Calculated properties

formula & case & method & remark & IP [eV] \\
\hline
WSSe & two-dimensional structure, parallel-stacked bilayer, S on top of Se & PBE+D3(BJ) & doubtful & 4.38 \\
molybdenum sulfide MoS$_2$ & two-dimensional structure, 180°-twisted bilayer with S in the hollow position & vdW-DF-cx & - & 5.50 \\
Bi$_2$SeTe$_2$ & two-dimensional structure, bilayer, one layer rotated by 180°, Te directly above Te & HSE06 & - & 5.50 \\
molybdenum telluride MoTe$_2$ & two-dimensional structure, parallel-stacked bilayer with Te in the hollow position & vdW-DF-cx & doubtful & 4.90 \\
ordered In$_{0.5}$Ga$_{0.5}$Te & two-dimensional structure, bilayer, one layer rotated by 180°, Te directly above Te & PBE+D3(BJ) & doubtful & 5.18 \\
WSeTe & two-dimensional structure, bilayer, 180° twist, Se on top of Te & PBE+D3(BJ) & doubtful & 3.99 \\
ScSbTe$_3$ & two-dimensional structure, 180°-twisted bilayer with Te directly above non-interfacial Te & HSE06 & doubtful: the step to a band edge, which was taken from another method's bands, may not hold here & 3.62 \\
BiSbTe$_3$ & two-dimensional structure, parallel-stacked bilayer, Te on top of Te & PBE+D3 & doubtful & 4.97 \\
PtSSe & two-dimensional structure, bilayer, 180° twist, S on top of Pt & HSE06 & doubtful & 5.30 \\
zirconium sulfide ZrS$_2$ & two-dimensional structure, bilayer, one layer rotated by 180°, S directly above S & LDA & - & 6.53 \\
BiSbSTe$_2$ & two-dimensional structure, parallel-stacked bilayer, Te on top of Sb & r2SCAN+rVV10 & doubtful & 6.21 \\
Sb$_2$Se$_2$Te & two-dimensional structure, parallel-stacked bilayer, Se on top of Se & LDA & doubtful & 4.88 \\
Sb$_2$Te$_3$ & two-dimensional structure, bilayer, one layer rotated by 180°, Te directly above Te & HSE06 & - & 4.99 \\
Ga2SeS & sheet, two layers, turned 180°, S over Ga & r2SCAN+D3(BJ) & doubtful & 5.78 \\
cadmium fluoride CdF$_2$ & two-dimensional structure, bilayer, parallel stacking, F above subsurface F & PBE+D3(BJ) & - & 8.76 \\
SSb2SeTe & ultrathin sheet, bilayer, parallel stacking, Te over Se & PBEsol+D3(BJ) & doubtful & 5.80 \\
InGaSSe & two-dimensional structure, parallel-stacked bilayer with S in the hollow position & r2SCAN+D3(BJ) & doubtful & 5.52 \\
WS2 & sheet, two layers, turned 180°, S over S & PBE & - & 5.34 \\
bismuth sulfide Bi$_2$S$_3$ & two-dimensional structure & r2SCAN+D3(BJ) & - & 6.63 \\
GeSb$_2$Te$_4$ & two-dimensional structure & rev-vdW-DF2 & doubtful & 4.76 \\
Zn$_2$PBr & two-dimensional structure, bilayer, 180° twist, Br on top of Zn & RPBE & doubtful & 3.91 \\
BiSbSeTe$_2$ & two-dimensional structure, parallel-stacked bilayer, Te on top of Te & LDA & - & 5.22 \\
tin sulfide SnS$_2$ & two-dimensional structure, bilayer, parallel stacking, S above subsurface S & PBE+D3(BJ) & - & 6.73 \\
WTe2 & sheet, two layers, turned 180°, Te over a hollow & PBE & - & 4.67 \\